[r2SCAN+rVV10] vacancy-ordered double perovskite K₂PdCl₆: calculated density = 2.96 g cm⁻³, signed distance to the hull of all other phases (positive above) = -118 meV/atom, cohesive energy per atom = 3.02 eV atom⁻¹
[r2SCAN] paramontroseite VO₂: calculated density = 4.35 g cm⁻³, signed distance to the hull of all other phases (positive above) = 68 meV/atom, cohesive energy per atom = 6.02 eV atom⁻¹, electronic DOS g(E_F) = 0.41 per eV per atom [experimental value: density 4 g/cm³ (paramontroseite, orthorhombic); VO2 (P21/c): cohesive energy 5.96 eV per atom (heats of formation)]